Computed values

Nb2PbC [P63/mmc] | WC | N(E) within ~0.2 eV of E$_{F}$ 0.453 states/eV per atom
TaPt2 [Immm] | HSEsol | N(E) within ~0.2 eV of E$_{F}$ 0.402 states/eV per atom | average v$_{F}$ 7.716 10⁵ m/s
TaMoCuPt [Pmmm] | r2SCAN | N(E) within ~0.2 eV of E$_{F}$ 0.852 states/eV per atom | average v$_{F}$ 4.030 10⁵ m/s | unscreened plasma energy averaged over polarisation directions 5.822 eV | bulk resistivity × MFP, directional mean 7.429 10⁻¹⁶ Ω m²
ordered Hf$_{0.5}$Zr$_{1.5}$Pd [P4mm], at 4 GPa | WC | N(E) within ~0.2 eV of E$_{F}$ 0.691 states/eV per atom
LaInGaSn [Pmmm] | SCAN+rVV10 | N(E) within ~0.2 eV of E$_{F}$ 0.459 states/eV per atom
ReRhCoSi [F$\bar{4}$3m] | HISS | N(E) within ~0.2 eV of E$_{F}$ 0.197 states/eV per atom | spin polarisation in the vicinity of the Fermi level 99.73 % | arithmetic mean of the Voigt and Reuss shear moduli 74.70 GPa | Hill Young's modulus E$_{H}$ 203.6 GPa | C11 309.1 GPa | C12 215.7 GPa
Lu$_{2}$SiSe [P4/mmm] | HSE06 | N(E) within ~0.2 eV of E$_{F}$ 0.146 states/eV per atom
Nb2Pt [P4/nmm] | TPSS | N(E) within ~0.2 eV of E$_{F}$ 0.820 states/eV per atom
SrAu3Ga2 [P6/mmm] | HSE06 | N(E) within ~0.2 eV of E$_{F}$ 0.381 states/eV per atom
LaFeGe3 [I4mm], -2.25% biaxial strain in the (001) plane | r2SCAN | N(E) within ~0.2 eV of E$_{F}$ 0.455 states/eV per atom | E$_{strained}$ − E$_{unstrained}$ 12.53 meV per atom | average in-plane stress (tensile positive) -4.946 GPa
Ir$_{5}$Ru [P4/mmm] | rSCAN | N(E) within ~0.2 eV of E$_{F}$ 0.909 states/eV per atom
NbCd$_{3}$ [Pm$\bar{3}$m] | PBEsol | N(E) within ~0.2 eV of E$_{F}$ 0.423 states/eV per atom | average v$_{F}$ 4.760 10⁵ m/s